## single Ir adatom on Cu(110) with both in-plane lattice constants reduced by 3%
transition-state theory on PBEsol with r2SCAN+rVV10's prefactor results
remark: not checked against measurements; the adatom is metastable, as it's lower once it enters or rearranges the surface; the adatom is partly embedded, or the surface buckles under it; the prefactor is assumed, and may be tenfold off; only a scale, as the barrier is under 3 kT
exchange frequency per pathway with a surface atom at 25 °C: 2.9e+11 s⁻¹
exchange frequency per pathway with a surface atom at 100 °C: 5.1e+11 s⁻¹
exchange frequency per pathway with a surface atom at 250 °C: 9.7e+11 s⁻¹
exchange frequency per pathway with a surface atom at 400 °C: 1.4e+12 s⁻¹

## single Mo adatom on the Al(111) surface whose outermost layer is one-quarter Si
transition-state theory on PBEsol with r2SCAN+rVV10's prefactor results
remark: not checked against measurements; the adatom is metastable, as it's lower once it enters or rearranges the surface; the added element's arrangement is assumed; the prefactor is assumed, and may be tenfold off; only a scale, as the barrier is under 3 kT
exchange frequency per pathway with a surface atom at 400 °C: 5.4e+11 s⁻¹